Calculated properties

crystal & symmetry & theory & average DOS within approximately ±0.2 eV of the Fermi level [states/eV per atom] \\
\hline
Pb2GeSi5 & Cm & revPBE & 0.096 \\